Q: What does r2SCAN+rVV10 give for a surface O atom (bonded to Si, and to Si of the adsorbate; 0.4 Å below the adsorbate-free surface's top heavy atom) beside the adsorbed product of the step O-SiH(NMe2)2* + H2O → O-SiH(NMe2)(OH)* + HNMe2 (earlier: SiH(NMe2)3 binds at O-H and loses NMe2 as HNMe2) on amorphous SiO2 with 4.1 OH per nm² (coverage 0.69 per nm²) (remark: one small patch, and a learned potential made the glass; the surface is metastable, as it has a lower form; the product may have lower forms)?
A: The bond length O-Si is 1.61 Å and the bond length O-Si (to the adsorbate) is 1.64 Å.